Calculated properties

HI adsorbed on Ir(111) precovered with 1.9 (EtCp) per nm², 1.61 nm² cell | rev-vdW-DF2 (remark: this method missed its lab check on clean surfaces) | adsorbate binding energy (negative = attractive) -0.47 eV
CH3OH adsorbed on Mo(321) precovered with 2.7 CH2CHCH2 per nm², 1.11 nm² cell | r2SCAN+rVV10//rev-vdW-DF2 (remark: the same calculation in rev-vdW-DF2 missed its lab check on clean surfaces) | adsorbate binding energy (negative = attractive) -0.88 eV | adsorption energy relative to that on the clean surface (positive = destabilized) 0.32 eV
BMe3 adsorbed on bare monoclinic HfO2(-111), coverage 0.76 per nm², intact | RPBE-D3//r2SCAN+rVV10 (remark: not checked against measurements) | electronic adsorption energy ΔE_ads, exothermic negative -0.87 eV
Zn(C2H5)2 adsorbed on Ru(0001) precovered with 9.8 O per nm², 1.02 nm² cell | RPBE//rev-vdW-DF2 (remark: the same calculation in rev-vdW-DF2 missed its lab check on clean surfaces; it may split as it lands) | adsorbate binding energy (negative = attractive) 0.24 eV